DFT results

At the DD-PBE0 on HSE06 geometries level, a pair made of a Mg-for-Ga substitution and a Fe-for-Ga substitution in GaN (gallium nitride) (charge 0, spin 2, about Cs symmetry, nucleus: Ga with 4 N at 1.93 to 1.96 Å, 3.2 Å from the atom with the most spin, mean of 2 alike) shows a quadrupole coupling eQVzz/h of ⁶⁹Ga of 10.5 MHz and a net spin on the atom (in its Voronoi cell) of 0.017 electrons.